[VASP (PBEsol)] ZnTe (dopant: P, doping density: 10^17.62/cm³, growth: 1000 °C at anion share 0.31) (remark: in holes, at the solubility limit): log10 of the doping limit in cm⁻³ = 20.28
[VASP (PBEsol with hybrid band edges)] SnSe (dopant: Na, doping density: 10^19/cm³, growth: 500 °C at anion share 1) (remark: in holes, at the solubility limit): log10 of the doping limit in cm⁻³ = 20.05
[VASP (PBEsol)] GaP with 20% InP, doped with 10^17.6 cm⁻³ Be, grown at 720 °C with anion share 1 and 10^−1 bar of hydrogen, annealed at 550 °C (remark: in holes, at the solubility limit): log10 of the doping limit in cm⁻³ = 18.81
[VASP (PBEsol)] GaAs (dopant: Be, doping density: 10^20.48/cm³, growth: 900 °C at anion share 0.72) (remark: in holes, at the solubility limit): log10 of the doping limit in cm⁻³ = 20.88
[VASP (PBEsol with hybrid band edges)] 4H polytype of SiC containing 10^20.4 Al dopant atoms/cm³ after growth at 2100 °C with anion share 0.8 (remark: in holes, at the solubility limit): log10 of the doping limit in cm⁻³ = 17.71
[VASP (PBEsol)] 10^18 cm⁻³ Ga-doped germanium grown at a temperature of 800 °C (remark: in holes, at the solubility limit): log10 of the doping limit in cm⁻³ = 20.90
[VASP (PBEsol with hybrid band edges)] BP (dopant: Be, doping density: 10^19.05/cm³, growth: 1100 °C at anion share 1) (remark: in holes, at the solubility limit): log10 of the doping limit in cm⁻³ = 18.03
[VASP (PBEsol)] WS2 (dopant: Nb, doping density: 10^20.55/cm³, growth: 1100 °C at anion share 0.85) (remark: in holes, at the solubility limit): log10 of the doping limit in cm⁻³ = 20.95
[VASP (PBEsol with hybrid band edges)] MoS2 (dopant: Nb, doping density: 10^20.7/cm³, growth: 1100 °C at anion share 0.9) (remark: in holes, at the solubility limit): log10 of the doping limit in cm⁻³ = 20.56
[VASP (PBEsol with hybrid band edges)] WSe2 (dopant: Nb, doping density: 10^19.4/cm³, growth: 675 °C at anion share 0.1) (remark: in holes, at the solubility limit): log10 of the doping limit in cm⁻³ = 20.28